Computed values

With rev-vdW-DF2, we obtain for the reaction Rh(C2H4)2(acac)* → Rh(CH3C(O)CHC(CH2)O)(C2H4)2* + H* on Rh(111) precovered with 11.4 Al per nm² (1.57 nm² cell, acac: acetylacetonate) (remark: the layer has a lower arrangement that the search missed; the barrier may be far too high, as the path may not begin at the reactant's lowest pose; the surface itself rearranges; the search may have missed a lower arrangement of the layer) a stretched C-H bond length in the TS geometry (bond breaking) of 1.57 Å, a transition-state imaginary-mode wavenumber with immobile slab atoms, sign dropped of 872 cm-1, a net Bader charge of the adsorbate at the transition state of -3.51 e and a ZPE difference between transition state and initial state of -0.15 eV.
With rev-vdW-DF2, we obtain for the surface reaction CH₃CCHCCH₃* → CH₃CCHCCH₂* + H* over θ-CuAl₂(101) (Al/Cu termination) a stretched C-H bond length in the TS geometry (bond breaking) of 1.69 Å, a transition-state imaginary-mode wavenumber with immobile slab atoms, sign dropped of 983 cm-1, a net Bader charge of the adsorbate at the transition state of -2.00 e and a ZPE difference between transition state and initial state of -0.14 eV.
Calculations on CH₃O(ads) → HCHO(ads) + H(ads) on Al-terminated D023-ZrAl₃(110) with rev-vdW-DF2 yield a stretched C-H bond length in the TS geometry (bond breaking) of 1.74 Å, a transition-state imaginary-mode wavenumber with immobile slab atoms, sign dropped of 1071 cm-1, a net Bader charge of the adsorbate at the transition state of -1.72 e and a ZPE difference between transition state and initial state of -0.22 eV.
Calculations on the reaction Co(iPr-amd)2* → Co(CH3CH(CH3)NC(CH2)NCH(CH3)CH3)(iPr-amd)* + H* on Si-terminated CoSi2(111) precovered with 4.0 CH3 per nm² (1.49 nm² cell, iPr-amd: N,N'-diisopropylacetamidinate) with rev-vdW-DF2 yield a stretched C-H bond length in the TS geometry (bond breaking) of 1.74 Å, a transition-state imaginary-mode wavenumber with immobile slab atoms, sign dropped of 905 cm-1, a net Bader charge of the adsorbate at the transition state of -0.10 e and a ZPE difference between transition state and initial state of -0.21 eV.
Calculations on CH₃CH₂CH₂(ads) → CH₃CHCH₂(ads) + H(ads) on the Pt(111) surface with rev-vdW-DF2 yield a stretched C-H bond length in the TS geometry (bond breaking) of 1.53 Å, a transition-state imaginary-mode wavenumber with immobile slab atoms, sign dropped of 761 cm-1, a net Bader charge of the adsorbate at the transition state of 0.21 e and a ZPE difference between transition state and initial state of -0.12 eV.
Calculations on the reaction chd* → cyclo[CH2CHCHCHCHCH]* + H* on Ir(111) precovered with 1.9 (Cp) per nm² (1.61 nm² cell, chd: 1,3-cyclohexadiene) with rev-vdW-DF2 (remark: the layer has a lower arrangement that the search missed) yield a stretched C-H bond length in the TS geometry (bond breaking) of 1.48 Å, a transition-state imaginary-mode wavenumber with immobile slab atoms, sign dropped of 755 cm-1, a net Bader charge of the adsorbate at the transition state of -0.23 e and a ZPE difference between transition state and initial state of -0.12 eV.
With rev-vdW-DF2, we obtain for loss of one H atom from adsorbed CH₃CH(CH₃)N to the surface, forming CH₃C(CH₃)N* and H*, on Al-terminated Ni₂Al₃(101̄1) a stretched C-H bond length in the TS geometry (bond breaking) of 1.60 Å, a transition-state imaginary-mode wavenumber with immobile slab atoms, sign dropped of 614 cm-1, a net Bader charge of the adsorbate at the transition state of -1.64 e and a ZPE difference between transition state and initial state of -0.16 eV.
With rev-vdW-DF2, we obtain for the reaction CH3* → CH2* + H* on Si-terminated TaSi2(10-12) precovered with 7.9 CH3 per nm² (A = 1.53 nm²) (remark: the layer has a lower arrangement that the search missed; the surface itself rearranges; the layer rearranges into a higher form than its reference, and a lower one may exist) a stretched C-H bond length in the TS geometry (bond breaking) of 1.64 Å, a transition-state imaginary-mode wavenumber with immobile slab atoms, sign dropped of 968 cm-1, a net Bader charge of the adsorbate at the transition state of -1.11 e and a ZPE difference between transition state and initial state of -0.13 eV.
With rev-vdW-DF2, we obtain for the surface reaction C₂H₆(ads) → C₂H₅(ads) + H(ads) on ScSi(010) with mixed Sc/Si termination (c < a < b) a stretched C-H bond length in the TS geometry (bond breaking) of 1.72 Å, a transition-state imaginary-mode wavenumber with immobile slab atoms, sign dropped of 959 cm-1, a net Bader charge of the adsorbate at the transition state of -0.74 e and a ZPE difference between transition state and initial state of -0.21 eV.
With rev-vdW-DF2, we obtain for the reaction Ru(tmm)(CO)3* + O* → Ru(CH2C(CH)CH2)(CO)3* + OH* on Ru(10-15) precovered with 8.9 O per nm² (1.69 nm² cell, tmm: trimethylenemethane) (remark: the layer has a lower arrangement that the search missed; the barrier may be far too high, as the path may not begin at the reactant's lowest pose; the layer rearranges into a higher form than its reference, and a lower one may exist; the search may have missed a lower arrangement of the layer) a stretched C-H bond length in the TS geometry (bond breaking) of 1.38 Å, a length of the forming H-O bond in the transition state of 1.39 Å, a transition-state imaginary-mode wavenumber with immobile slab atoms, sign dropped of 1381 cm-1, a net Bader charge of the adsorbate at the transition state of -1.05 e and a ZPE difference between transition state and initial state of -0.19 eV.
With rev-vdW-DF2, we obtain for the reaction Ti(C6H6)* → Ti(cyclo[CCHCHCHCHCH])* + H* on Si/Ti-terminated Ti5Si3(0001) (remark: the program warned about an electronic state) a stretched C-H bond length in the TS geometry (bond breaking) of 1.55 Å, a transition-state imaginary-mode wavenumber with immobile slab atoms, sign dropped of 1220 cm-1 and a ZPE difference between transition state and initial state of -0.09 eV.